First-principles data

- MgBeSe2 [No. 122]: DFT-HSE06 formation energy -1.13 eV per atom
- Y2Ni4GaGe3 [P4mm]: r²SCAN+rVV10 formation energy -0.70 eV per atom
- GaAlP2 [No. 115]: DFT-r2SCAN formation energy -0.63 eV per atom
- Ag2Al2TeSe3 [No. 5]: r²SCAN+rVV10 formation energy -0.62 eV per atom
- NbIrSi [No. 189], no spin: DFT-r2SCAN formation energy -0.82 eV per atom
- Ca16Ge15SbO48 [P-1]: r²SCANh formation energy -2.45 eV per atom
- SrHf(BO3)2 [No. 148]: DFT-r2SCAN formation energy -3.20 eV per atom
- LiZr16As15 [No. 229]: DFT-r2SCAN formation energy -1.17 eV per atom
- RhAsS [P213]: r²SCAN+rVV10 formation energy -0.76 eV per atom
- ZrMnNi [Amm2]: DFT-r2SCAN formation energy -0.30 eV per atom
- Ba2TbNbO6 [No. 87]: DFT-r2SCAN formation energy -3.39 eV per atom
- Ta2WTe6 [C2/m]: r²SCAN+rVV10 formation energy -0.28 eV per atom